GGA-PBEsol run on Ti3CN2 (No. 71) finished: volume per atom = 9.5 Å^3/atom